Simulation summary

## TiSi5Mo2Ru4 (I4/mmm)
rVV10 results
remark: doubtful: it includes the strain energy of another functional's geometry
energy of mixing from Ti3MoRu2 and Si3MoRu2 in the P4/mmm structure: -68.82 meV/atom